| Compound | Symmetry | System | Method | Remark | Defect formation enthalpy ΔH$_f$ [eV] |
|---|---|---|---|---|---|
| cubic La$_5$Ru$_3$Al$_2$ | No. 199 | neutral La-site vacancy ($\mathrm{V_{La}}$) (16-fold site), 40-atom cell, from the pure elements | vdW-DF2 | doubtful: it includes the strain energy of another functional's geometry | 1.8 |
| tetragonal MgLa$_2$InN | No. 123 | neutral Mg-site vacancy ($\mathrm{V_{Mg}}$), 30-atom cell, from the pure elements | r²SCAN+D3(BJ)-ATM | - | 1.3 |
| orthorhombic RbTe | No. 55 | neutral Te-site vacancy ($\mathrm{V_{Te}}$), 32-atom cell, Te-rich | HSE06 hybrid DFT | doubtful: it includes the strain energy of another functional's geometry | 1.0 |
| monoclinic Cd$_3$Ga$_2$GeO$_8$ | No. 8 | neutral O-site vacancy ($\mathrm{V_{O}}$) (site 7 of 8), 28-atom cell, from the pure elements | HSE06 hybrid DFT | doubtful: it includes the strain energy of another functional's geometry | 4.5 |
| Mg14NiSn | P-6m2 | neutral B interstitial, 32-atom cell, from the pure elements | DFT (PBEsol) | - | 0.9 |
| tetragonal Y$_2$IrNi$_3$As$_4$ | No. 115 | neutral interstitial Ir ($\mathrm{Ir_{i}}$), 30-atom cell, from the pure elements | mBEEF | doubtful: it includes the strain energy of another functional's geometry | 1.6 |
| rhombohedral PbSnTe$_2$ | No. 160 | neutral Sn on the Pb site ($\mathrm{Sn_{Pb}}$), 28-atom cell, from the pure elements | vdW-DF3-opt1 | doubtful: it includes the strain energy of another functional's geometry | 0.2 |
| rhombohedral Ca$_2$YAl$_9$ | No. 166 | neutral Ca on the Al site ($\mathrm{Ca_{Al}}$) (site 2 of 3), 48-atom cell, from the pure elements | PET-OMat-S (machine-learned potential) | - | 0.8 |
| Ag6NiF8 | R-3 | neutral He interstitial, 30-atom cell, from the pure elements | DFT (PBEsol) | - | 0.5 |
| orthorhombic ordered Sn$_{0.5}$Ge$_{0.25}$Si$_{0.25}$ | No. 40 | neutral Si on the Ge site ($\mathrm{Si_{Ge}}$), 32-atom cell, from the pure elements | optPBE-vdW | doubtful: it includes the strain energy of another functional's geometry | 0.1 |
| monoclinic Sn$_3$Ge$_4$Si$_5$ | No. 6 | neutral Si-site vacancy ($\mathrm{V_{Si}}$) (site 4 of 5), 24-atom cell, from the pure elements | TPSS | doubtful: it includes the strain energy of another functional's geometry | 1.3 |
| MgSn$_3$O$_4$ | - | neutral Mg-site vacancy ($\mathrm{V_{Mg}}$) in a sheet, 32-atom cell, from the pure elements | SCAN+rVV10 | doubtful: it includes the strain energy of another functional's geometry | 5.3 |